Task: estimate the r2SCAN+rVV10 result for rhombohedral Y8AsP3Te4 [No. 166].
Answer: bulk modulus 78 GPa

Task: estimate the r2SCAN+rVV10 result for AuS [C2/m].
Answer: bulk modulus 34 GPa

Task: estimate the r2SCAN meta-GGA result for monoclinic TiIr2 [No. 12].
Answer: bulk modulus 288 GPa

Q: What does r2SCAN meta-GGA give for orthorhombic Ca3Pd2Au [No. 65]?
A: The bulk modulus is 60 GPa.

Task: estimate the r2SCAN meta-GGA result for trigonal CaLaMg2Sn2 [No. 164].
Answer: bulk modulus 49 GPa

Q: What does r2SCAN meta-GGA give for cubic Fe3Co5 [No. 229]?
A: The bulk modulus is 202 GPa.

Task: estimate the r2SCAN meta-GGA result for Y2Ga5Al [I4/mmm].
Answer: bulk modulus 74 GPa

Q: What does r2SCAN meta-GGA give for hexagonal Hf5NiSn3 [No. 193]?
A: The bulk modulus is 126 GPa.

Q: What does r2SCAN meta-GGA give for monoclinic Nb2PdTe4 [No. 12]?
A: The bulk modulus is 73 GPa.

Q: What does r2SCAN meta-GGA give for orthorhombic Sc6IrAl5 [No. 65]?
A: The bulk modulus is 92 GPa.

Q: What does r2SCAN meta-GGA give for tetragonal FeRu5Ga4 [No. 123]?
A: The bulk modulus is 229 GPa.

Q: What does r2SCAN meta-GGA give for Fe3Rh4Si [I4/mmm]?
A: The bulk modulus is 220 GPa.

Q: What does r2SCAN meta-GGA give for cubic TiPtCu4 [No. 216]?
A: The bulk modulus is 189 GPa.

Q: What does r2SCAN meta-GGA give for TaVAl2 [P4/mmm]?
A: The bulk modulus is 152 GPa.

Task: estimate the r2SCAN meta-GGA result for tetragonal BaSr4Au2O8 [No. 139].
Answer: bulk modulus 100 GPa

Task: estimate the r2SCAN meta-GGA result for YNi3ZnAl [P2/m].
Answer: bulk modulus 134 GPa

Q: What does r2SCAN meta-GGA give for monoclinic Ca3Pd4Al7 [No. 12]?
A: The bulk modulus is 88 GPa.

Q: What does r2SCAN meta-GGA give for Hf2Zr2Al3 [P6/mmm]?
A: The bulk modulus is 116 GPa.

Task: estimate the r2SCAN+rVV10 result for C10H6Cl6CoN2 [P-4b2].
Answer: bulk modulus 17 GPa

Task: estimate the r2SCAN meta-GGA result for tetragonal TiTaRh6 [No. 123].
Answer: bulk modulus 270 GPa

Task: estimate the r2SCAN meta-GGA result for FePd4Ag2 [R-3m].
Answer: bulk modulus 153 GPa

Q: What does r2SCAN meta-GGA give for Bi6MgO4(AsO4)4 [P-1]?
A: The bulk modulus is 56 GPa.

Q: What does r2SCAN meta-GGA give for tetragonal Ti2Pt9Au [No. 123]?
A: The bulk modulus is 245 GPa.

Task: estimate the r2SCAN meta-GGA result for hexagonal Sr3InN3 [No. 176].
Answer: bulk modulus 68 GPa

Q: What does r2SCAN meta-GGA give for orthorhombic BaCuO2 (barium cuprate) [No. 63]?
A: The bulk modulus is 80 GPa.
As measured, BaCuO2 (Im-3m) has a bulk modulus of 114 GPa.

Task: estimate the r2SCAN meta-GGA result for tetragonal MoPd6Cu [No. 123].
Answer: bulk modulus 197 GPa

Task: estimate the r2SCAN meta-GGA result for tetragonal Sc5AgGa2 [No. 140].
Answer: bulk modulus 75 GPa

Task: estimate the r2SCAN+rVV10 result for VSb3Se8 [R-3m].
Answer: bulk modulus 34 GPa

Q: What does r2SCAN meta-GGA give for orthorhombic V6CrRu [No. 65]?
A: The bulk modulus is 225 GPa.

Task: estimate the r2SCAN+U result for monoclinic Cu2CoF6 [No. 12].
Answer: bulk modulus 67 GPa

Task: estimate the r2SCAN+rVV10 result for Zn(NO3)2·2H2O [P21/c].
Answer: bulk modulus 32 GPa

Task: estimate the r2SCAN meta-GGA result for monoclinic CaLa2B10O19 (lanthanum calcium borate) [No. 5].
Answer: bulk modulus 116 GPa